Simulation summary

the CaC2 (0 0 1) surface (#139) (12.7 Å slab) was studied in HSE06, where its IP equals 6.98 eV.